DFT results

According to r2SCAN meta-GGA, ZrO (C2/m) (remark: doubtful: the average over energy may be far from the value at the Fermi level itself, and can even change the other way) has an average DOS within approximately ±0.4 eV of the Fermi level of 0.300 states/eV per atom.
According to r2SCAN+rVV10+SOC, the Pb_In defect (site 2 of 2) in In3La9N2 (P-3m1) (1 in 6) has an average DOS within approximately ±0.4 eV of the Fermi level of 0.834 states/eV per atom.
At the GGA-PBEsol level, a neutral Eu vacancy in RbEuO2 (R-3m) (28-atom cell) shows an average DOS within approximately ±0.4 eV of the Fermi level of 0.893 states/eV per atom, a spin polarization near the Fermi level of 99.93 %, a net magnetic moment of the simulation cell (spin only) of 33 μB and a highest spin magnetic moment among all atomic sites of 5.902 μB.
At the HSE06 hybrid DFT level, the Hg_Ga defect (9-fold site) in Ga4Pt6Sr (P-6m2) (1 in 12) shows an average DOS within approximately ±0.4 eV of the Fermi level of 0.270 states/eV per atom.
At the GGA-PBEsol level, the Zn_Al defect in AlAu2Ca (Pnma) (1 in 8) shows an average DOS within approximately ±0.4 eV of the Fermi level of 0.354 states/eV per atom.
According to OFR2, the neutral Si_C defect (next to 1 Mo and 5 Ti) in Mo2Ti6SiC3 (C2) (24-atom cell) has an average DOS within approximately ±0.4 eV of the Fermi level of 0.678 states/eV per atom.
According to GGA-PBEsol, the Zr_Hf defect (15-fold site) in Hf5Ge3 (P63/mcm) (1 in 20) has an average DOS within approximately ±0.4 eV of the Fermi level of 0.499 states/eV per atom.
According to r2SCAN+rVV10, the Co_Fe defect (next to 8 Fe) in Fe6Si (R-3m) (1 in 24) has an average DOS within approximately ±0.4 eV of the Fermi level of 0.577 states/eV per atom, a spin polarization near the Fermi level of -36.49 %, a net magnetic moment of the simulation cell (spin only) of 58.83 μB and a highest spin magnetic moment among all atomic sites of 2.736 μB.
At the MS1 level, the Re_Mn defect in Ag3MnSe4 (I-42m) (1 in 4) shows an average DOS within approximately ±0.4 eV of the Fermi level of 0.450 states/eV per atom, a spin polarization near the Fermi level of 43.73 %, a net magnetic moment of the simulation cell (spin only) of 8.132 μB and a highest spin magnetic moment among all atomic sites of 3.758 μB.
At the HSE06 hybrid DFT level, the Cr_Fe defect in Ni5Pt2Fe2Mn (C2/m) (1 in 6) shows an average DOS within approximately ±0.4 eV of the Fermi level of 0.311 states/eV per atom, a spin polarization near the Fermi level of -20.22 %, a net magnetic moment of the simulation cell (spin only) of 45.67 μB and a highest spin magnetic moment among all atomic sites of 3.892 μB.
According to AM05, the Mn_Au defect (next to 9 Au and 3 Sn) in SnAu5 (R32) (1 in 20) (remark: doubtful) has an average DOS within approximately ±0.4 eV of the Fermi level of 0.311 states/eV per atom and a net magnetic moment of the simulation cell (spin only) of 4.72 μB.
At the GGA-PBEsol level, Cu4ScCa3 (P4/mmm) shows an average DOS within approximately ±0.4 eV of the Fermi level of 0.713 states/eV per atom.
At the r2SCAN+SOC level, Ag substituting for Au in Au2Cu13 (P-1) (1 in 4) shows an average DOS within approximately ±0.4 eV of the Fermi level of 0.285 states/eV per atom.
At the BEEF-vdW level, a neutral Ge vacancy (site 7 of 11) in Sn3Ge11 (R3m) (42-atom cell) shows an average DOS within approximately ±0.4 eV of the Fermi level of 0.189 states/eV per atom.
According to r2SCAN+rVV10, Zn substituting for Pt (next to 4 Pt and 8 Ti) in Ti5Pt3 (Cmmm) (1 in 12) has an average DOS within approximately ±0.4 eV of the Fermi level of 1.103 states/eV per atom.
At the DFT-LDA level, Ti5Ge3 (P63/mcm) shows an average DOS within approximately ±0.4 eV of the Fermi level of 0.771 states/eV per atom.
According to GGA-PBEsol, β-AuTi3 (Pm-3n) has an average DOS within approximately ±0.4 eV of the Fermi level of 1.070 states/eV per atom.
According to GGA-PBEsol, Au4Nb11Ca (C2) (middle pair) has an average DOS within approximately ±0.4 eV of the Fermi level of 1.001 states/eV per atom and an energy of the pair relative to the two isolated defects of -0.151 eV.
According to rMS-RPBEl, ZrTiZnGa (I-4m2) has an average DOS within approximately ±0.4 eV of the Fermi level of 0.743 states/eV per atom.
At the GGA-PBEsol level, the Ta_Cr defect in MAX-phase AlCr2C (1 in 16) shows an average DOS within approximately ±0.4 eV of the Fermi level of 0.789 states/eV per atom, a spin polarization near the Fermi level of 2.63 %, a net magnetic moment of the simulation cell (spin only) of 3.169 μB and a highest spin magnetic moment among all atomic sites of 0.486 μB.
At the r2SCAN+D3(BJ) level, La3Rh7Au2 (C2/m) shows an average DOS within approximately ±0.4 eV of the Fermi level of 0.712 states/eV per atom.
According to DFT-LDA, V2Ga3 (P-1) has an average DOS within approximately ±0.4 eV of the Fermi level of 0.541 states/eV per atom.
At the MS0 level, the neutral Ni_Cu defect in Cu2AgNi (P4/mmm) (32-atom cell) shows an average DOS within approximately ±0.4 eV of the Fermi level of 0.762 states/eV per atom.
At the r2SCAN meta-GGA level, Al3Co2Mn (P4/mmm) shows an average DOS within approximately ±0.4 eV of the Fermi level of 0.403 states/eV per atom, a spin polarization near the Fermi level of -29.90 % and a highest spin magnetic moment among all atomic sites of 2.502 μB.